DFT results

Q: What does DFT (LDA) give for LiAg3 in Fmmm?
A: The theoretical Eg is 0.00 eV.

Task: estimate the DFT-PBEsol result for the point defect Siᵢ (q = 0) in HfGeSi₄N₈ in I4̄, #82 (28-atom cell, from the pure elements).
Answer: defect formation energy 3.34 eV

Task: estimate the DFT-PBEsol result for the (010) surface plane of α-PbO2-type GeO₂ (10.8 Å film) (remark: doubtful: it includes the strain energy of another functional's geometry).
Answer: γ_surf 1.61 J/m2

Task: estimate the PBE0@PBE result for the point defect Sb_Ge (site 1 of 2) in GeSi₂N₄ in Pm, #6 (1 in 4).
Answer: theoretical largest eigenvalue gap in the neighborhood of the Fermi level 2.128 eV, theoretical HOMO-LUMO energy gap ΔEHL 2.016 eV, total magnetization of the cell 1 Bohr magnetons and largest atomic spin magnetic moment 0.168 Bohr magnetons

Q: What does DFT-PBE give for the (110) surface plane of B19 IrMo (8.2 Å film)?
A: The γ_surf is 3.07 J/m2.

Q: What does DFT-PBEsol give for the (111) surface plane of vacancy-ordered double perovskite Cs₂TeCl₆ in Fm3̄m, #225 (18.1 Å film)?
A: The theoretical minimum vertical band gap is 2.710 eV.

Q: What does hybrid DFT (HSE06) give for the (100) surface of PbSbO2Cl in Cmcm (5.7 Å film)?
A: The theoretical minimum vertical band gap is 2.869 eV.

Task: estimate the DFT-PBEsol result for the (100) surface plane of Zn₃STe₂ in I4̄m2, #119 (6.3 Å film).
Answer: theoretical minimum vertical band gap 1.336 eV

Task: estimate the DFT (r2SCAN) result for the point defect Zn_Ga in scandium gallium aluminum nitride (ScGaAl₂N₄) in Pm, #6 (1 in 4).
Answer: total magnetization of the cell 1 Bohr magnetons and largest atomic spin magnetic moment 0.180 Bohr magnetons

Q: What does hybrid DFT (HSE06) give for a film with its surfaces parallel to the (001) planes of strontium sulfide (SrS) (about 9 Å thick)?
A: The theoretical Eg is 3.43 eV.

Task: estimate the MS2 result for the (001) surface plane of monoclinic HfO₂ in P2₁/c, #14 (5.2 Å film) (remark: doubtful: the cells may differ in a second way, such as a distortion that only some of them made, so their differences needn't come from the stated change).
Answer: electron affinity 2.79 eV
Experiment gives HfO2 (phase not stated) an electron affinity of 2.5 eV.

Q: What does DFT (LDA) give for the point defect V_S (q = 0) (next to 1 Mo and 2 Re) in a sheet of molybdenum rhenium sulfide (MoReS₄) (36-atom cell)?
A: The thickness excluding van der Waals radii is 3.280 Å, the mean outward relaxation of the nearest neighbours around the defect is -0.042 Å and the largest displacement of a host atom is 0.136 Å.

Task: estimate the DFT-PBE result for ordered Cs₀.₇₅K₀.₂₅Cl in Pm3̄m, #221.
Answer: V/N 41.7 Å^3/atom

Task: estimate the hybrid DFT (HSE06) result for the (010) surface plane of sodium cobalt gallium oxide (Na₂CoGaO₄) in C2/m, #12 (7.3 Å film) (remark: doubtful: the step to a band edge, which was taken from another method's bands, may not hold here).
Answer: electron affinity 2.24 eV

Task: estimate the r2SCAN+rVV10 result for a sheet of SrPbPI in R3m (1 layer) (remark: doubtful).
Answer: E_vac − E_VBM 6.37 eV

Task: estimate the DFT-PBE result for strontium zinc aluminum silicide (SrZnAlSi₂) in P3m1, #156.
Answer: enthalpy of formation -0.19 eV atom⁻¹